Simulation summary

Cu2Ga2Se3S (C2, No. 5) by HSE06 hybrid DFT => enthalpy of formation -0.66 eV atom⁻¹
SrN2 (I4/mmm, No. 139) by r2SCAN+rVV10 => G 40 GPa, Young's modulus 102 GPa
Co4AlGe3 (R3), (10-11) surface by r2SCAN meta-GGA => surface energy 1.49 J/m^2
Cd3Te2S (Cc) by the study of doping limits (r2SCAN+rVV10, against HSE06's band edges) => n-type doping limit (E_CBM − EF) -0.49 eV, p-type pinning energy relative to the VBM -0.18 eV